Simulation summary

1. amorphous InGaZnO4 of low density (4.75 g/cm³), Ga atom (bonded to 4 O; 3.81 Å from the defect) at interstitial H (charge -1; as a hydroxyl; nearest metals Zn at 2.5 Å, In at 2.9 Å, Ga at 3.3 Å, Ga at 3.4 Å and Zn at 3.6 Å): r²SCAN (remark: such values missed their lab check; a learned potential made the glass; it may ionize in a larger cell; metals trap two of the electrons, and in HSE06 such forms are almost never as stable as charge +1) gallium-71 quadrupolar coupling C_Q -5.1 MHz, η (EFG) 0.59